- (11-20)-oriented Al2BPAs2 surface [P3m1], 3.7-Å-thick slab: LDA electron affinity 4.59 eV
- (11-20)-oriented Hg2Zn3Te5 surface [R3m], 6.6-Å-thick slab: HSE06 electron affinity 3.61 eV
- strontium selenate (SrSeO4) [Cmcm], (100) face, 11.2-Å-thick slab: HSEsol electron affinity 2.77 eV
- (101)-oriented La2Hf2O5Se2 surface [I4/mmm], 12.0-Å-thick slab: HISS+SOC electron affinity 1.69 eV
- W2Mo3S6Se4 [Cm], sheet, 1 layer: HSE06+D3(BJ) electron affinity 3.92 eV
- (010)-oriented Y2BiSbO8 surface [Cmmm], 10.8-Å-thick slab: HSE06 electron affinity 6.08 eV
- (001)-oriented Cd3O2Cl2 surface [P21/c], 8.9-Å-thick slab: rMGGAC electron affinity 4.21 eV
- Ga5P4As [I-4m2], (100) surface, 3.9 Å film: r2SCAN electron affinity 3.60 eV
- Hg5Se3Te2 [Imm2], (100) surface, 8.9 Å film: PBEsol (remark: doubtful: the cells may differ in a second way, such as a distortion that only some of them made, so their differences needn't come from the stated change) electron affinity 4.52 eV
- wolframite-type GaTaO4 [P2/c], (010) surface, 16.7 Å film: SOGGA electron affinity 4.18 eV
- TlCNS [Pbcm], (010) surface, 6.7 Å film: r2SCAN electron affinity 3.39 eV
- (11-20)-oriented Cd3S2Te surface [P3m1], 4.3-Å-thick slab: HISS+SOC electron affinity 3.28 eV
- (11-20)-oriented NaBeP surface [P-6m2], 3.7-Å-thick slab: SCAN electron affinity 1.83 eV
- (010)-oriented La2ScInO6 surface [P21/c], 5.7-Å-thick slab: PBEsol electron affinity 2.01 eV
- AuSnSbTe3 [P21/m], (010) surface, 8.6 Å film: HSE06 electron affinity 3.98 eV
- ZrSe2Cl2, F substituting for Cl in a sheet, 8.33% F: PBEsol electron affinity 4.42 eV
- KCuCl2, (11-20) thin film, thickness ≈ 10 Å, indices referred to the ordered cell, Na substituted for the outermost K: r2SCAN electron affinity 2.29 eV
- (110)-oriented Mg2STe surface [I-42d], 6.4-Å-thick slab: HISS electron affinity 2.80 eV
- (100)-oriented layered perovskite strontium orthotitanate surface, 5.8-Å-thick slab: HISS electron affinity 1.25 eV
- strontium peroxide (SrO2) [Cmcm], (100) face, 5.2-Å-thick slab: r2SCAN electron affinity 1.19 eV
- (001)-oriented Rh2WO6 surface [P42/mnm], 13.5-Å-thick slab: rMS-RPBEl electron affinity 3.85 eV
- (110)-oriented Cd2OSe surface [I-42d], 7.9-Å-thick slab: r2SCAN electron affinity 4.66 eV
- (100)-oriented Cd5S4Te surface [I-4m2], 8.5-Å-thick slab: TM electron affinity 4.13 eV
- Sn2OFBr [Cmme], (110) surface, 5.1 Å film: HSE06 electron affinity 2.34 eV